PBEsol on rescaled r²SCAN geometries run on intermetallic RuAl (space group No. 221), freestanding (110) thin film (t = 1.05 nm), slab of 5 atomic layers, ordered N adlayer (7.9 atoms/nm²) on the top surface (remark: not checked against measurements) finished: surface binding energy per adsorbed N atom with respect to ½ N2 (negative if favourable, not ZPE-corrected) = -0.33 eV
r²SCAN run on Ru (space group No. 194), freestanding (0001) thin film (t = 0.64 nm), slab of 3 atomic layers, ordered N adlayer (7.9 atoms/nm²) on the top surface (remark: not checked against measurements) finished: surface binding energy per adsorbed N atom with respect to ½ N2 (negative if favourable, not ZPE-corrected) = -0.43 eV
PBEsol on rescaled r²SCAN geometries run on Mo (space group Im-3m), free-standing 2.9 nm thick (110) film, 13 atomic layers, with 7.1 N atoms/nm² adsorbed in an ordered layer on the top face (remark: not checked against measurements) finished: surface binding energy per adsorbed N atom with respect to ½ N2 (negative if favourable, not ZPE-corrected) = -1.72 eV
r²SCAN run on titanium silicide TiSi2 (space group No. 70), freestanding (001) thin film (t = 1.07 nm), slab of 5 atomic planes plus an ordered array of 5.1 nitrogen adatoms per nm² on the upper face, indexed with a shortest and c longest (remark: not checked against measurements; for the clean film: magnetic here, unlike the bulk, perhaps spuriously) finished: surface binding energy per adsorbed N atom with respect to ½ N2 (negative if favourable, not ZPE-corrected) = -1.55 eV
r²SCAN run on Ir (space group No. 225), freestanding (100) thin film (t = 1.16 nm), slab of 6 atomic layers, ordered N adlayer (6.7 atoms/nm²) on the top surface (remark: not checked against measurements; the adsorbed layer is unstable against desorbing as molecules) finished: surface binding energy per adsorbed N atom with respect to ½ N2 (negative if favourable, not ZPE-corrected) = 0.06 eV
PBEsol on rescaled r²SCAN geometries run on molybdenum phosphide MoP (space group No. 187), freestanding (0001) thin film (t = 0.8 nm), 5 atomic planes, Mo termination on each side, ordered N adsorption on the top surface at 5.5 atoms nm⁻² (remark: not checked against measurements) finished: surface binding energy per adsorbed N atom with respect to ½ N2 (negative if favourable, not ZPE-corrected) = -2.30 eV
r²SCAN run on intermetallic Al3Sc (space group No. 221), freestanding (111) thin film (t = 1.89 nm), slab of 8 atomic layers, ordered N adlayer (3.5 atoms/nm²) on the top surface (remark: not checked against measurements) finished: surface binding energy per adsorbed N atom with respect to ½ N2 (negative if favourable, not ZPE-corrected) = -1.42 eV
r²SCAN run on intermetallic NiAl (space group No. 221), freestanding (110) thin film (t = 1.82 nm), slab of 9 atomic layers, ordered N adlayer (8.6 atoms/nm²) on the top surface (remark: not checked against measurements; the adsorbed layer is unstable against desorbing as molecules) finished: surface binding energy per adsorbed N atom with respect to ½ N2 (negative if favourable, not ZPE-corrected) = 0.35 eV
PBEsol on rescaled r²SCAN geometries run on cobalt silicide CoSi2 (space group No. 225), freestanding (111) thin film (t = 3.07 nm), 30 atomic layers, Si termination top and bottom, bulk-truncated d12(Si–Co) = 0.77 Å, ordered N adatoms (8.2 nm⁻²) on the top face only (remark: not checked against measurements) finished: surface binding energy per adsorbed N atom with respect to ½ N2 (negative if favourable, not ZPE-corrected) = 1.02 eV
RPBE on rescaled r²SCAN geometries run on molybdenum silicide MoSi2 (space group No. 139), freestanding (110) thin film (t = 1.13 nm), slab of 5 atomic layers, ordered N adlayer (5.6 atoms/nm²) on the top surface (remark: not checked against measurements) finished: surface binding energy per adsorbed N atom with respect to ½ N2 (negative if favourable, not ZPE-corrected) = -0.21 eV